Calculated properties

At the DD-RSH-CAM with spin-orbit coupling level, Fr<sub>2</sub>NaInI<sub>6</sub> [Fm-3m] shows a computed band gap of 2.4 eV.
At the DD-r2SCANH with spin-orbit coupling level, Ba(OH)F [Imm2] shows a computed band gap of 8.8 eV.
At the hybrid DFT (HSE06) level, CsAs4O6Br [P6/mmm] shows a computed band gap of 4.3 eV.
According to G0W0 with spin-orbit coupling, Zn<sub>3</sub>(BO<sub>3</sub>)<sub>2</sub> [C2/c] has a computed band gap of 5.8 eV.
At the hybrid DFT (HSE06) level, Na<sub>2</sub>TiO<sub>3</sub> [Imm2] shows a computed band gap of 5.3 eV.
According to hybrid DFT (HSE06), Fr4CdP2 [R-3m] has a computed band gap of 0.9 eV.
According to DFT (r2SCAN), RbHSeO3 [P1] has a computed band gap of 4.4 eV.
At the hybrid DFT (HSE06) level, NaCa2ScO4 [Cmmm] shows a computed band gap of 5.5 eV.
According to DD-RSH-CAM with spin-orbit coupling, CdSnGeS<sub>4</sub> [I-4] has a computed band gap of 2.3 eV.
According to DD-r2SCANH with spin-orbit coupling, Cs<sub>2</sub>Al<sub>2</sub>As<sub>2</sub>O<sub>7</sub> [Imm2] has a computed band gap of 6.5 eV.
According to DD-r2SCANH with spin-orbit coupling, CsBiO<sub>2</sub> [C2/c] has a computed band gap of 4.3 eV.
At the DFT (r2SCAN) level, LaRuIrBe<sub>2</sub> [I-4m2] shows a computed band gap of 0.0 eV.
According to DD-r2SCANH with spin-orbit coupling, TlLaCd<sub>3</sub>Se<sub>5</sub> [P3m1] has a computed band gap of 1.7 eV.
According to hybrid DFT (HSE06), Tl2ZrCl6 [P21/c] has a computed band gap of 4.3 eV.
At the hybrid DFT (HSE06) level, Cs<sub>2</sub>CuScBr<sub>6</sub> [Fm-3m] shows a computed band gap of 3.5 eV.
According to hybrid DFT (HSE06), Bi<sub>6</sub>UO<sub>12</sub> [R-3] has a computed band gap of 3.3 eV.